According to HSE, cubic CaCs2H6Os [#225] has a theoretical minimum vertical gap between the valence and conduction bands of 2.54 eV.
At the HSE level, orthorhombic Cs3KTe2 [#63] shows a theoretical minimum vertical gap between the valence and conduction bands of 2.41 eV.
According to HSE, orthorhombic mercuric bromide (HgBr2) [#36] has a theoretical minimum vertical gap between the valence and conduction bands of 3.49 eV. In the lab, HgBr2 (Cmc21) shows a band gap of 3.6 eV.
At the HSE level, trigonal As2Hg [#164] shows a theoretical minimum vertical gap between the valence and conduction bands of 1.43 eV.